{"formula": "HfZrCSi", "sg": "P4/mmm", "xc": "SevenNet-0 (machine-learned potential)", "bulk modulus K [GPa]": 160}
{"formula": "orthorhombic Sc2Pt2Ga", "sg": "Immm", "case": "(100) surface plane, 4.2 Å thick", "xc": "HSE06", "theoretical band gap E_g [eV]": 0.00}
{"formula": "orthorhombic ordered Mg0.4Cd0.6Te", "sg": "Imm2", "case": "(100) surface plane, 4.6 Å thick", "xc": "HISS", "electron affinity (EA) [eV]": 3.00}
{"formula": "HfPb5O8", "sg": "Cccm", "case": "close pair", "xc": "HSE06", "shortest Hf–Hf distance [Å]": 3.244}
{"formula": "orthorhombic InAlAsSb", "sg": "Pmn21", "xc": "HSE06", "theoretical band gap E_g [eV]": 1.07}
{"formula": "monoclinic In5GaAs2Sb4", "sg": "Pm", "case": "Ge-for-Sb substitution (Ge_Sb) (site 4 of 4), 1 out of 8", "xc": "r²SCAN", "substitutional energy [eV]": 0.57}
{"formula": "B2 NiMn", "sg": "Pm-3m", "case": "W substituting for Mn, 12.5% W", "xc": "r²SCAN", "DOS near E_F (about ±0.4 eV) [states/eV per atom]": 0.693, "spin polarization P close to the Fermi level [%]": -41.09, "total magnetization of the cell [Bohr magnetons]": 34.18, "largest atomic spin magnetic moment [Bohr magnetons]": 3.922}
{"formula": "monoclinic CoNi7Ge4", "sg": "Pm", "case": "neutral Ni vacancy (V_Ni) (site 5 of 7), supercell of 24 atoms", "xc": "HISS", "DOS near E_F (about ±0.4 eV) [states/eV per atom]": 0.264}